Computed values

crystal; functional; remark; adatom–Cu bond length (shortest) at the lowest-barrier diffusion transition state [Å]; height h at the TS of the most favorable hop, above the top atom of the clean surface [Å]; Bader charge at the transition state for the most favourable hop [e]; Hirshfeld spin moment (absolute value) of the diffusing adatom at the top of the lowest hopping barrier [Bohr magnetons]
a single Cu adatom on Cu(111) with Mg in a quarter of its top layer; r2SCAN+rVV10; the added element's arrangement is assumed; 2.21; 1.35; -0.36; 0.00